Simulation summary

formula & case & theory & remark & static dielectric constant in the c-plane, strain-clamped & c-axis static dielectric constant, strain-clamped \\
\hline
wurtzite AlN with 25% Y on the cation sublattice, the Y atoms filling neighboring basal planes in turn & stress-free, Al36Y12N48 cell & r2SCAN+rVV10 & the cell is held, and may deform if free & 10.69 & 10.11 \\
wurtzite AlN with 8.33% Zn and 8.33% Si on the cation sublattice & (0001) film at -2% biaxial strain, one quasi-random Al40Zn4Si4N48 cell & DFT-PBEsol & not checked against measurements & 8.35 & 9.84 \\
wz-GaN with a cation-site Gd concentration of 8.33% & (0001) film at +3% biaxial strain, one quasi-random Ga44Gd4N48 cell & DFT-PBEsol & not checked against measurements & 11.92 & 13.13 \\
wurtzite AlN with Zn on 16.7% of the cation sites and Zr on 16.7% of the cation sites & stress-free, one quasi-random Al32Zn8Zr8N48 cell & r2SCAN+rVV10 & - & 10.07 & 13.79 \\
wurtzite ZnO:In with 12.5% cation-site substitution and 6.25% of cation sites vacant for charge compensation & stress-free, one quasi-random Zn39In6O48 cell & DFT (LDA) & not checked against measurements; the gap is narrow, which makes responses unsure & 10.04 & 11.90 \\
wz-Ga0.75Sc0.25N containing compensating V_cation (2.08% of cation sites) and V_N (2.08% of N sites) & stress-free, one quasi-random Ga35Sc12N47 cell & DFT-PBEsol & not checked against measurements & 11.10 & 13.42 \\
wurtzite AlN with 16.7% Zn and 16.7% Hf on the cation sublattice & (0001) film at +2% biaxial strain, one quasi-random Al32Zn8Hf8N48 cell & DFT-r2SCAN & not checked against measurements & 9.90 & 14.10 \\
wurtzite GaN with 8.33% Sr and 8.33% Si on the cation sublattice & stress-free, one quasi-random Ga40Sr4Si4N48 cell & DFT-PBEsol & not checked against measurements & 11.12 & 12.94 \\
wurtzite Zn0.67Mg0.33O doped with Li on 4.17% of cation sites and charge-compensated by vacancies on 2.08% of the O sites & stress-free, one quasi-random Zn30Mg16Li2O47 cell & DFT (LDA) & not checked against measurements & 7.37 & 8.54 \\
wz-GaN with a cation-site Sc concentration of 41.7% & (0001) film at +3% biaxial strain, one quasi-random Ga28Sc20N48 cell & r2SCAN+rVV10 & not checked against measurements & 11.62 & 17.65 \\
wurtzite AlN with 8.33% Zn and 8.33% Ti on the cation sublattice & (0001) film at -1% biaxial strain, one quasi-random Al40Zn4Ti4N48 cell & DFT-PBEsol & not checked against measurements & 9.18 & 11.85 \\
wurtzite GaN with Sr on 4.17% of the cation sites and Hf on 4.17% of the cation sites & stress-free, one quasi-random Ga44Sr2Hf2N48 cell & DFT (LDA) & not checked against measurements & 10.28 & 11.74 \\
wurtzite AlN with 16.7% Ca and 16.7% Sn on the cation sublattice & stress-free, one quasi-random Al32Ca8Sn8N48 cell & r2SCAN+rVV10 & - & 9.48 & 11.15 \\
wz-Ga0.75Sc0.25N with a cation-site Al concentration of 25% & stress-free, one quasi-random Ga24Sc12Al12N48 cell & DFT (LDA) & not checked against measurements & 10.23 & 12.78 \\
wurtzite AlN with Ca on 16.7% of the cation sites and Si on 16.7% of the cation sites & (0001) film at 0% biaxial strain, one quasi-random Al32Ca8Si8N48 cell & r2SCAN+rVV10 & not checked against measurements & 9.11 & 10.88 \\
wurtzite Al0.75Sc0.25N with Zr on 18.8% of the cation sites and compensating vacancies on 6.25% of the cation sites & stress-free, one quasi-random Al24Sc12Zr9N48 cell & r2SCAN+rVV10 & - & 10.96 & 26.96 \\
wurtzite AlN with Mg on 16.7% of the cation sites and Ta on 8.33% of the cation sites & (0001) film at +2% biaxial strain, one quasi-random Al36Mg8Ta4N48 cell & DFT-PBEsol & not checked against measurements & 9.42 & 12.06 \\
wurtzite AlN with 12.5% Zn and 12.5% Sn on the cation sublattice & stress-free, one quasi-random Al36Zn6Sn6N48 cell & DFT-PBEsol & - & 9.54 & 11.36 \\
wz-AlN with a cation-site Sc concentration of 33.3% & (0001) film at 0% biaxial strain, one quasi-random Al32Sc16N48 cell & r2SCAN+rVV10 & not checked against measurements & 9.41 & 12.93 \\
wurtzite AlN with 16.7% Ca and 16.7% Hf on the cation sublattice & (0001) film at -2% biaxial strain, one quasi-random Al32Ca8Hf8N48 cell & r2SCAN+rVV10 & not checked against measurements & 9.54 & 11.64 \\
wz-Ga0.75Sc0.25N with a cation-site Gd concentration of 16.7% & stress-free, one quasi-random Ga28Sc12Gd8N48 cell & DFT-PBEsol & not checked against measurements & 12.29 & 16.36 \\
wurtzite ZnO with 4.17% Li and 4.17% Y on the cation sublattice & stress-free, one quasi-random Zn44Li2Y2O48 cell & r2SCAN+rVV10 & not checked against measurements & 8.71 & 10.10 \\
wz-GaN with a cation-site Nd concentration of 16.7% & stress-free, one quasi-random Ga40Nd8N48 cell & DFT-PBEsol & not checked against measurements & 12.18 & 14.10 \\
wz-Al0.67Sc0.33N containing compensating V_cation (2.08% of cation sites) and V_N (2.08% of N sites) & stress-free, one quasi-random Al31Sc16N47 cell & r2SCAN+rVV10 & - & 9.59 & 14.02 \\
wurtzite GaN with Mg on 16.7% of the cation sites and Ta on 8.33% of the cation sites & stress-free, one quasi-random Ga36Mg8Ta4N48 cell & DFT-PBEsol & not checked against measurements & 10.72 & 12.08 \\
wurtzite Al0.67Sc0.33N with Hf on 4.17% of the cation sites and C on 4.17% of the anion sites & stress-free, one quasi-random Al30Sc16Hf2C2N46 cell & DFT-PBEsol & - & 10.46 & 16.29 \\
wurtzite AlN with Mg and Zr substituting for 12.5% and 12.5% of all cations, respectively, and occupying entire [0001] cation columns & stress-free, Al36Mg6Zr6N48 cell & DFT-r2SCAN & - & 8.87 & 12.26 \\
wurtzite AlN with Mg on 2.08% of the cation sites and O on 2.08% of the anion sites & stress-free, one quasi-random Al47MgN47O cell & DFT-PBEsol & - & 8.23 & 9.83 \\
wurtzite-type GaN with Sc substituting 25% of the cations in c-axis-oriented columns & stress-free, Ga36Sc12N48 cell & DFT-HSE06 & not checked against measurements & 10.09 & 11.79 \\
wz-AlN with a cation-site Y concentration of 16.7% & stress-free, one quasi-random Al40Y8N48 cell & DFT (LDA) & - & 9.49 & 11.83 \\
wz-GaN with a cation-site Sc concentration of 50% & (0001) film at +2% biaxial strain, one quasi-random Ga24Sc24N48 cell & DFT-PBEsol & not checked against measurements & 12.26 & 20.66 \\
wurtzite GaN with 8.33% Zn and 4.17% Ta on the cation sublattice & stress-free, one quasi-random Ga42Zn4Ta2N48 cell & DFT-PBEsol & not checked against measurements & 10.69 & 11.90 \\